Computed values

Q: What does PBEsol ΔSCF on r2SCAN+rVV10 geometries give for a surface O atom (bonded to H and Al, and to Si of the adsorbate; donating an H bond to O; 0.1 Å below the adsorbate-free surface's top heavy atom) beside reacted SiMe3Cl (split into C3H9Si (on O) and Cl (on Al)) on hydroxyl-terminated alpha-Al2O3(0001) with 5.1 terminal and 5.1 bridging OH groups per square nanometer (coverage 0.73 per nm²) (remark: its lab check passed, but had no case like this; other products may be lower)?
A: The binding energy E_b of the oxygen 1s level with respect to the vacuum level of the surface without adsorbates (calibrated to one measured line) is 539.17 eV and the ΔBE(O 1s) vs. the substrate peak is 2.66 eV.